{"formula": "low-density amorphous InGaZnO4 (4.75 g/cm³)", "case": "O atom (bonded to 1 In and 2 Ga at 1.89 to 2.22 Å), pristine structure from quench run 4", "xc": "HSE06 on r2SCAN geometries", "remark": "such values missed their lab check; a learned potential made the glass", "¹⁷O C_Q [MHz]": 5.00}